Computed values

- W2AuAl5 in P4/mmm, +1.5% biaxial strain in the (001) plane, other dimensions held: PET-MAD-S 1.6 (machine-learned potential) strain energy per atom 9.089 meV per atom, mean in-plane stress σ_∥ (positive = tensile) 6.002 GPa
- 2H-GaSb, -1.5% strain along the [112̄0] axis, no transverse cell relaxation: DFT-PBEsol strain energy per atom 2.152 meV per atom, stress along the uniaxial loading direction (positive for tension) -1.532 GPa
- TiNbO₄ in I4̄m2, no. 119, +1.5% strain along the [100] axis, no transverse cell relaxation: MACE-MPA-0 (machine-learned potential) strain energy per atom 1.958 meV per atom, stress along the uniaxial loading direction (positive for tension) 3.269 GPa
- MgZn5O6 in P3m1, +2% uniaxial strain along [1-100], other dimensions held: PET-MAD-S 1.6 (machine-learned potential) strain energy per atom 2.932 meV per atom, stress along the uniaxial loading direction (positive for tension) 4.016 GPa
- Ge₂BiSbTe₅ in R3m, no. 160, +1.5% shear, axes [112̄0] and [0001]: optB88-vdW strain energy per atom 0.231 meV per atom, shear stress σ_s 0.147 GPa
- SiC₃ in R3m, no. 160, (0001) biaxial strain, ε = +0.75%: DFT-PBEsol strain energy per atom 1.821 meV per atom, mean in-plane stress σ_∥ (positive = tensile) 4.889 GPa
- rhombohedral Al₄C₃, (0001) biaxial strain, ε = -1.5%: DFT-PBE strain energy per atom 7.179 meV per atom, mean in-plane stress σ_∥ (positive = tensile) -6.765 GPa
- MgZnW2O8 in P2, -1% biaxial strain in the (001) plane: DFT-PBE strain energy per atom 1.841 meV per atom, mean in-plane stress σ_∥ (positive = tensile) -2.362 GPa
- Pb₂BiTaO₆ in Amm2, no. 38, (100) biaxial strain, ε = -3%: DFT-PBEsol strain energy per atom 10.34 meV per atom, mean in-plane stress σ_∥ (positive = tensile) -3.257 GPa
- ScAlN₂ in C2/m, no. 12, (010) biaxial strain, ε = +1.6%: DFT (LDA) strain energy per atom 8.348 meV per atom, mean in-plane stress σ_∥ (positive = tensile) 8.452 GPa
- Ga₃PAsSb in Imm2, no. 44, (001) biaxial strain, ε = +0.5%: DFT-PBEsol strain energy per atom 0.333 meV per atom, mean in-plane stress σ_∥ (positive = tensile) 0.537 GPa
- ZrWO₅ in Pmn2₁, no. 31, (010) biaxial strain, ε = +1.2%: PET-OMAD-S (machine-learned potential) strain energy per atom 4.283 meV per atom, mean in-plane stress σ_∥ (positive = tensile) 3.893 GPa
- NiClI, sheet, +0.5% biaxial strain in its plane: SevenNet-0 (machine-learned potential) strain energy per atom 0.368 meV per atom, avg. in-plane σ_2D (tension > 0) 0.293 N/m
- ilmenite-type ZnTiO₃ in R3̄, no. 148, (112̄0) biaxial strain, ε = -1.2%: rigid-ion Morse (force field) strain energy per atom 3.063 meV per atom, mean in-plane stress σ_∥ (positive = tensile) -4.036 GPa
- La₂MgIn₉ in P3̄m1, no. 164, (0001) biaxial strain, ε = +1.5%: PET-OMat-S (machine-learned potential) strain energy per atom 2.989 meV per atom, mean in-plane stress σ_∥ (positive = tensile) 1.114 GPa
- Sc3AlN4 in Cmmm, +1.6% biaxial strain in the (001) plane, other dimensions held: PET-OMAD-S (machine-learned potential) strain energy per atom 8.501 meV per atom, mean in-plane stress σ_∥ (positive = tensile) 7.821 GPa